Simulation summary

compound; case; method; remark; result
bare (111)-oriented platinum surface; ordered monolayer of C6H6O (R-OH → RO* + ½ H2, R = phenyl), 4.28 molecules per nm², 2 per cell; BEEF-vdW on rev-vdW-DF2 geometries; not checked against measurements; "grafting energy per molecule from the vapour onto the ungrafted surface (favourable when negative) 0.39 eV; work function of the bare surface 5.92 eV"
amorphous In-Ga-Zn-O (In:Ga:Zn = 1:4:1); Ga atom (bonded to 4 O at 1.81 to 1.88 Å), defect-free, quenched sample 8; HSE06 on r²SCAN geometries; "such values missed their lab check; a learned potential made the glass"; ⁷¹Ga NMR quadrupolar coupling parameter C_Q 17.1 MHz